DFT results

Task: estimate the RPBE on rescaled rev-vdW-DF2 geometries result for F at a subsurface interstitial site of the Si-terminated hexagonal-phase MoSi2(10-11) surface (fluorine overlayer of 5.6 atoms/nm² (4 per cell), most loosely bound atom at its most stable interstitial site 2.15–4.3 Å deep, others left adsorbed) (remark: the same calculation in rev-vdW-DF2 missed its lab check on pure metals; metastable, as a structure with a displaced host atom lies lower).
Answer: ΔE relative to on-surface F 5.21 eV